Computed values

AlN, W incorporated on the Al sublattice (WAl), global-minimum configuration found for each charge state / HSE06 hybrid DFT (remark: not checked against measurements) / ΔEf (q = +3, EF = E_VBM) at a hydrostatic volume change ΔV/V0 = -1.5%: 141 meV / ΔEf (q = +3, EF = E_VBM) at a hydrostatic volume change ΔV/V0 = +1.5%: -137 meV / strain-induced shift in formation energy under -2% in-plane biaxial strain on (001), q = +3, EF = E_VBM: -152 meV / strain-induced shift in formation energy under +2% in-plane biaxial strain on (001), q = +3, EF = E_VBM: 147 meV / formation enthalpy change of the defect in charge state +3 with uniaxial loading along [100] to -1% strain, preferred orientation, Fermi energy at the valence-band edge: -40 meV / formation enthalpy change of the defect in charge state +3 with uniaxial loading along [100] to +1% strain, preferred orientation, Fermi energy at the valence-band edge: 33 meV